Calculated properties

Formula  Space group  Theory  Remark  Enthalpy of formation [eV atom⁻¹]  experiment
Si3Ge7  R3m  PET-OMAD-S (machine-learned potential)  -  0.01  -
fluorite-type O2Si  Fm-3m  rSCAN  -  -1.74  O2Si (alpha, P3121): formation enthalpy -910.94 kJ/mol (298 K)
WReSe4  P-6m2  LDA  doubtful: it includes the strain energy of another functional's geometry  -0.35  -
MgNi4S6  R-3  WC  doubtful: it includes the strain energy of another functional's geometry  -0.49  -
AuCu3  P-6m2  LAK  doubtful: it includes the strain energy of another functional's geometry  0.11  AuCu3 (phase not stated): formation enthalpy -27.5 kJ/mol (298 K)
SbScSe2Te  R3m  SevenNet-l3i5+D3(BJ) (machine-learned potential)  -  -0.82  -
InBSb2  R3m  r2SCAN  -  0.36  -
Al2BiP  R-3m  PBEsol  -  -0.10  -